amorphous HfO₂ MIM capacitor with W(110) electrodes, model's 4 Hf atoms bonded to eight O in the amorphous HfO2 in a stack by PBEsol on r2SCAN geometries (remark: atoms' shifts narrowly missed their lab check; one small model of the interface; the stack has a lower, rebuilt form; the shift's zero is unsure by a few tenths of an eV; the frozen core made Hf's shifts 21% too large in test molecules) → average initial-state Hf 4f core-level shift relative to the mean line in amorphous HfO₂ 3 to 5.5 Å from the metal 0.02 eV, lowest initial-state Hf 4f chemical shift referenced to the mean peak position in amorphous HfO₂ between 3 and 5.5 Å from the metal -0.18 eV, highest Hf 4f binding energy shift without final-state screening, with zero at the mean line in amorphous HfO₂ at a distance of 3 to 5.5 Å from the metal 0.23 eV